Calculated properties

HSE run on trigonal Ag2IrO4Sc in #162 finished: volume per atom = 13.3 Å3/atom
r²SCAN run on trigonal AlAs2GeLiSi6 in #156 finished: volume per atom = 21.0 Å3/atom
r2SCAN+rVV10 run on cubic PdTe3 in #229 finished: volume per atom = 25.9 Å3/atom
r²SCAN run on tetragonal Be2CuGaTe4 in #82 finished: volume per atom = 24.8 Å3/atom